Computed values

- YMoO₃ (Pnma, #62), -1.2% uniaxial strain along [001]: PBEsol+DMFT (remark: not the ground state) largest paramagnetic-state d-shell local moment at long times 2.639 μ_B, maximum equal-time d-shell moment 2.838 μ_B
- NbPdGa (I4mm): PBEsol+DMFT largest paramagnetic-state d-shell local moment at long times 0.086 μ_B, maximum equal-time d-shell moment 1.742 μ_B, quasiparticle mass enhancement 1/Z 1.087
- Ta5NbN6 (P-62m): PBEsol+DMFT largest paramagnetic-state d-shell local moment at long times 0.079 μ_B, maximum equal-time d-shell moment 1.569 μ_B, quasiparticle mass enhancement 1/Z 1.013
- MgRuPb₂O₆ (C2/m, #12): PBEsol+DMFT largest paramagnetic-state d-shell local moment at long times 1.190 μ_B, maximum equal-time d-shell moment 1.977 μ_B
- TaZrV₂N₄ (Pmm2, #25): PBEsol+DMFT largest paramagnetic-state d-shell local moment at long times 0.401 μ_B, maximum equal-time d-shell moment 1.734 μ_B, quasiparticle mass enhancement 1/Z 1.328
- Ti₃SnO₈ (P4̄3m, #215): PBEsol+DMFT largest paramagnetic-state d-shell local moment at long times 0.000 μ_B, maximum equal-time d-shell moment 1.147 μ_B
- TiNbWAg (Pmmm), on the lattice of TiNbWRu: PBEsol+DMFT largest paramagnetic-state d-shell local moment at long times 0.129 μ_B, maximum equal-time d-shell moment 1.741 μ_B, quasiparticle mass enhancement 1/Z 1.106
- Y₂RuNiZn (Imm2, #44): PBEsol+DMFT largest paramagnetic-state d-shell local moment at long times 0.072 μ_B, maximum equal-time d-shell moment 1.446 μ_B, quasiparticle mass enhancement 1/Z 1.128
- Ba2CuO3 (Immm), +1.5% biaxial strain in the (001) plane, other dimensions held: PBEsol+DMFT largest paramagnetic-state d-shell local moment at long times 0.047 μ_B, maximum equal-time d-shell moment 0.677 μ_B, quasiparticle mass enhancement 1/Z 1.168
- Rh₃In (Pm3̄m, #221): PBEsol+DMFT largest paramagnetic-state d-shell local moment at long times 0.111 μ_B, maximum equal-time d-shell moment 1.244 μ_B, quasiparticle mass enhancement 1/Z 1.218
- MnSn₂ (I4/mcm, #140): PBEsol+DMFT largest paramagnetic-state d-shell local moment at long times 2.873 μ_B, maximum equal-time d-shell moment 3.200 μ_B
- TiGe₂O₆ (P3̄1m, #162), on the lattice of ZrGe2O6: PBEsol+DMFT largest paramagnetic-state d-shell local moment at long times 0.001 μ_B, maximum equal-time d-shell moment 1.117 μ_B
- NiSnSb (R3̄m, #166): PBEsol+DMFT largest paramagnetic-state d-shell local moment at long times 0.056 μ_B, maximum equal-time d-shell moment 0.959 μ_B, quasiparticle mass enhancement 1/Z 1.141
- Ti₂W₃ (R3̄m, #166): PBEsol+DMFT largest paramagnetic-state d-shell local moment at long times 0.188 μ_B, maximum equal-time d-shell moment 1.610 μ_B, quasiparticle mass enhancement 1/Z 1.111
- ZrAl₂Mn₃ (P4/mmm, #123): PBEsol+DMFT largest paramagnetic-state d-shell local moment at long times 2.848 μ_B, maximum equal-time d-shell moment 3.160 μ_B
- ZrHfRu (I4mm, #107): PBEsol+DMFT largest paramagnetic-state d-shell local moment at long times 0.112 μ_B, maximum equal-time d-shell moment 1.467 μ_B, quasiparticle mass enhancement 1/Z 1.049
- TiMoSSe₃ (P3m1, #156), -0.8% biaxial strain in the (0001) plane: PBEsol+DMFT largest paramagnetic-state d-shell local moment at long times 0.074 μ_B
- NiSn2 (I4/mcm): PBEsol+DMFT largest paramagnetic-state d-shell local moment at long times 0.032 μ_B, maximum equal-time d-shell moment 0.949 μ_B, quasiparticle mass enhancement 1/Z 1.150
- ordered Ge₀.₅Si₀.₅TiSb (P4̄m2, #115): PBEsol+DMFT largest paramagnetic-state d-shell local moment at long times 0.089 μ_B, maximum equal-time d-shell moment 1.646 μ_B, quasiparticle mass enhancement 1/Z 1.121
- ordered W₀.₅Mo₀.₅Ge₂ (Cmmm, #65): PBEsol+DMFT largest paramagnetic-state d-shell local moment at long times 0.046 μ_B, maximum equal-time d-shell moment 1.708 μ_B, quasiparticle mass enhancement 1/Z 1.040
- MnAgZnIn (P4mm, #99): PBEsol+DMFT largest paramagnetic-state d-shell local moment at long times 3.314 μ_B, maximum equal-time d-shell moment 3.483 μ_B
- MnTe (Cmc2₁, #36), +1.6% uniaxial strain along [100]: PBEsol+DMFT largest paramagnetic-state d-shell local moment at long times 4.757 μ_B, maximum equal-time d-shell moment 4.782 μ_B
- MoCo (P4/mmm, #123): PBEsol+DMFT largest paramagnetic-state d-shell local moment at long times 0.162 μ_B, maximum equal-time d-shell moment 1.748 μ_B, quasiparticle mass enhancement 1/Z 1.333
- Nb₂WZn (P4/mmm, #123): PBEsol+DMFT largest paramagnetic-state d-shell local moment at long times 0.044 μ_B, maximum equal-time d-shell moment 1.751 μ_B, quasiparticle mass enhancement 1/Z 1.067
- MnAg₃S₄ (I4̄2m, #121): PBEsol+DMFT largest paramagnetic-state d-shell local moment at long times 2.038 μ_B, maximum equal-time d-shell moment 2.635 μ_B
- Mo₂Al₃ (P4/m, #83): PBEsol+DMFT largest paramagnetic-state d-shell local moment at long times 0.154 μ_B, maximum equal-time d-shell moment 1.720 μ_B, quasiparticle mass enhancement 1/Z 1.147
- LiRhSe2 (P-3m1): PBEsol+DMFT largest paramagnetic-state d-shell local moment at long times 0.031 μ_B, maximum equal-time d-shell moment 1.168 μ_B
- YCo₂B₂ (I4/mmm, #139): PBEsol+DMFT largest paramagnetic-state d-shell local moment at long times 0.038 μ_B, maximum equal-time d-shell moment 1.408 μ_B, quasiparticle mass enhancement 1/Z 1.147
- BaRh₂Zn₃ (P6/mmm, #191): PBEsol+DMFT largest paramagnetic-state d-shell local moment at long times 0.022 μ_B, maximum equal-time d-shell moment 0.962 μ_B, quasiparticle mass enhancement 1/Z 1.061
- FeRhPt₄ (Amm2, #38): PBEsol+DMFT largest paramagnetic-state d-shell local moment at long times 2.874 μ_B, maximum equal-time d-shell moment 3.030 μ_B
- CoCN2 (P63/mmc): PBEsol+DMFT largest paramagnetic-state d-shell local moment at long times 0.301 μ_B, maximum equal-time d-shell moment 1.329 μ_B, quasiparticle mass enhancement 1/Z 1.622
- Ti₂Ag (I4/mmm, #139), -2% uniaxial strain along [100]: PBEsol+DMFT largest paramagnetic-state d-shell local moment at long times 0.112 μ_B, maximum equal-time d-shell moment 1.679 μ_B, quasiparticle mass enhancement 1/Z 1.187